Simulation summary

compound; symmetry; theory; average volume per atom [Å^3/atom]
Hf2ZrN; Immm; DFT-r2SCAN; 17.7